Simulation summary

Calculations on tetragonal TaRb2CsSe4 [I-42m, no. 121] (keeping the CsRb2TaPo4 lattice) with DFT-r2SCAN yield an average high-frequency dielectric constant of 3.100, an isotropically averaged refractive index n(λ → ∞) of 1.761 and a signed birefringence (n_ε − n_ω) of 0.012.
With DFT-r2SCAN, we obtain for tetragonal ordered ZnS0.5Te0.5 [I-42d, no. 122] a static dielectric constant κ of 10.0.
Calculations on monoclinic Li2TeSeO6F2 [Cm, no. 8] with HSE06+D3(BJ) yield a V/N of 13.9 Å^3/atom.
With DFT-r2SCAN, we obtain for trigonal Ta2TiCN2 [P3m1, no. 156] a V/N of 10.7 Å^3/atom.
With Stillinger-Weber (force field), we obtain for orthorhombic Zn7S3Te4 [Imm2, no. 44] (remark: without LO-TO splitting) a top zone-centre optical mode of 457 1/cm.
Calculations on MgSe2 [R-3m] with DFT-PBEsol yield a V/N of 24.5 Å^3/atom.
With DFT (LDA), we obtain for orthorhombic SnGa5 [Cmmm, no. 65] (remark: doubtful: it includes the strain energy of another functional's geometry) a formation energy from the elements of 0.04 eV atom⁻¹.
Calculations on alpha-KrF2 [I4/mmm, no. 139] with TM yield a theoretical E_g (direct) of 3.689 eV.
With DFT-r2SCAN, we obtain for orthorhombic Bi2In3ScO4 [Amm2, no. 38] a V/N of 18.8 Å^3/atom.
With DFT (LDA), we obtain for hexagonal Mn3CoMgO8 [P6_3mc, no. 186] (remark: not the ground state; doubtful: it includes the strain energy of another functional's geometry) a mixing energy relative to Mg2Mn3O8 and Co2Mn3O8 in the P63mc structure of 48.93 meV per atom.
Calculations on orthorhombic CoFeMn2Ba2P4 [C222, no. 21] (P = 6 GPa) with DFT-PBEsol yield a theoretical electronic band gap of 0.00 eV.
With DFT-PBEsol, we obtain for cubic AgNi3 [Pm-3m, no. 221] an elastic constant C12 of 157.9 GPa, an elastic constant C44 of 112.5 GPa, a maximum site-projected spin moment of 0.508 μ_B, a polycrystalline Poisson's ratio ν (Hill average) of 0.316, a polycrystalline longitudinal sound velocity of 5.463 km/s and an aggregate shear-wave velocity V_S of 2.833 km/s.
With DFT (LDA), we obtain for monoclinic PbSr2SiCl2 [C2/c, no. 15] (remark: doubtful: it includes the strain energy of another functional's geometry) a formation energy from the elements of -1.31 eV atom⁻¹.
With PET-OMAD-S+D3(BJ) (machine-learned potential), we obtain for HfSSe [P3m1] (at 1.5 GPa) a V/N of 20.7 Å^3/atom.
Calculations on Ti2GeC [R3m] with RPA@r²SCAN yield a formation energy from the elements of -0.78 eV atom⁻¹.
Calculations on cubic Zr3ScO [Pm-3m, no. 221] with DFT-r2SCAN yield a V/N of 18.8 Å^3/atom.